Q: What does DFT-r2SCAN give for Ir4AgB3 [Pmmm]?
A: The interband imaginary permittivity ε″ at 0.5 eV is 44, the interband imaginary permittivity ε″ at 0.75 eV is 32, the interband imaginary permittivity ε″ at 1 eV is 24, the interband imaginary permittivity ε″ at 1.25 eV is 21, the interband imaginary permittivity ε″ at 1.5 eV is 15 and the interband imaginary permittivity ε″ at 2 eV is 13.

Task: estimate the r²SCAN+rVV10 result for Ba3IrCl2 [C2/m].
Answer: cell volume per atom 33.0 Å3/atom

Task: estimate the r²SCAN+rVV10 result for Rb2PaPu2S6 [C2/m].
Answer: average Bader volume of Rb 28.9 Å³, average Bader volume of Pa 20.3 Å³, average Bader volume of Pu 20.8 Å³ and average Bader volume of S 33.6 Å³

Task: estimate the DFT-r2SCAN result for BaCo4Sn6 [I-42m].
Answer: plasma energy 2.33 eV, rms Fermi velocity ⟨v_F²⟩^(1/2) 3.79 ×10⁵ m/s, ρλ 37.2 ×10⁻¹⁶ Ω m², minimum plasma frequency 2.24 eV, maximum plasma frequency 2.49 eV and resistivity × MFP along the best axis 31.4 ×10⁻¹⁶ Ω m²

Task: estimate the DFT-r2SCAN result for Na3GaS3 [P2_1/c].
Answer: average electron effective mass 0.32 m0

Task: estimate the DFT-r2SCAN result for ZrTiZn [P4/nmm].
Answer: ΔE_f -0.09 eV atom⁻¹

Q: What does r²SCAN+U give for Na4UMo4O16 [I4_1/a]?
A: The U magnetic moment is 1.71 Bohr magnetons.

Task: estimate the r²SCAN+rVV10 result for C11H11ClN4O2 [Cc].
Answer: C 2p electron count per atom (filled states) 2.6, occupied C 2p band centre relative to the VBM -5.64 eV, H 1s electron count per atom (filled states) 0.6, occupied H 1s band centre relative to the VBM -6.28 eV, O 2p electron count per atom (filled states) 4.7 and occupied O 2p band centre relative to the VBM -3.66 eV